| compound | space group | case | experimental value | theory | remark | result |
|---|---|---|---|---|---|---|
| NiAs-type ScTe | #194 | (11-20) plane strained biaxially by +1% | - | MACE-MPA-0 (machine-learned potential) | - | lowest optical phonon at the zone centre (negative if imaginary) 106.7 cm⁻¹ |
| SiSn | #187 | (0001) plane strained biaxially by +2% | - | DFT-r2SCAN | - | lowest optical phonon at the zone centre (negative if imaginary) 49.75 cm⁻¹; mean lattice thermal conductivity at 300 K 49.97 W/(m K); lattice thermal conductivity across the c axis at 300 K 53.46 W/(m K); lattice thermal conductivity along the c axis at 300 K 42.98 W/(m K); mean lattice thermal conductivity at 300 K with a single isotope of each element 59.06 W/(m K) |
| Al2Ga2PAs3 | Pmm2 | - | - | DFT-HSE06 | - | lowest optical phonon at the zone centre (negative if imaginary) 72.64 cm⁻¹ |
| SrPbFeTaO6 | F-43m | - | - | DFT-HSE06 | not the ground state | lowest optical phonon at the zone centre (negative if imaginary) -115.7 cm⁻¹ |
| trigonal LiNbO3 | - | - | thermal conductivity = 4.6 W/(m K), thermal conductivity = 4.5 W/(m K) (single crystal, in the basal plane, 300 K), thermal conductivity = 4.4 W/(m K) (single crystal, along c, 300 K) | DFT-PBEsol | - | lowest optical phonon at the zone centre (negative if imaginary) 147.9 cm⁻¹; mean lattice thermal conductivity at 300 K 4.070 W/(m K); lattice thermal conductivity across the c axis at 300 K 3.605 W/(m K); lattice thermal conductivity along the c axis at 300 K 5.001 W/(m K); mean lattice thermal conductivity at 300 K with a single isotope of each element 4.076 W/(m K) |
| cesium cadmium gallium chloride CsCdGaCl6 | #149 | - | - | MACE-MPA-0+D3(BJ) (machine-learned potential) | - | lowest optical phonon at the zone centre (negative if imaginary) 48.15 cm⁻¹ |
| Mo3Co intermetallic | #223 | - | - | DFT-HSE06 | doubtful | lowest optical phonon at the zone centre (negative if imaginary) -200.4 cm⁻¹ |
| niobium aluminum carbide NbAl2C2 | #166 | - | - | DFT-r2SCAN | - | lowest optical phonon at the zone centre (negative if imaginary) 198.9 cm⁻¹ |
| aluminum telluride Al2Te3 | #9 | under 1.5 GPa | - | DFT-r2SCAN | - | lowest optical phonon at the zone centre (negative if imaginary) 46.14 cm⁻¹; mean electronic relative permittivity 7.413; long-wavelength refractive index (mean over directions) 2.723 |
| B2AsN | #115 | (001) plane strained biaxially by +1% | - | DFT (LDA) | - | lowest optical phonon at the zone centre (negative if imaginary) 311.9 cm⁻¹ |
| WMn2Si | Fm-3m | - | - | DFT-PBEsol | - | lowest optical phonon at the zone centre (negative if imaginary) 196.1 cm⁻¹ |
| Nb2V3Al intermetallic | #166 | (11-20) plane strained biaxially by +2.4% | - | DFT-HSE06 | - | lowest optical phonon at the zone centre (negative if imaginary) 131.5 cm⁻¹ |